DFT results

| Crystal | System | Method | Remark | Result |
|---|---|---|---|---|
| O vacancy with Mg in place of Hf beside it near the interface of amorphous HfO2 on amorphous SiO2 | at a depth of 0.3 Å in amorphous HfO2 from interface 1 | HSE06 | one site in one model; a metastable level; the glass itself may hold the carrier; this method missed its lab check | trap energy E_T − E_V for the 0/-1 transition, with respect to the a-HfO2 valence band 5.25 eV |
| Al_Hf point defect close to the interface of amorphous HfO2 on amorphous Al2O3 | within a-HfO2, 2.2 Å beyond interface 2, first shell of 6 O | TASK | one site in one model; involves a charge at which the stack's own anions bond to each other; not converged with the cell's size; the same calculation in HSE06 missed its lab check | trap energy E_T − E_V for the +1/-1 transition, with respect to the a-HfO2 valence band 0.55 eV |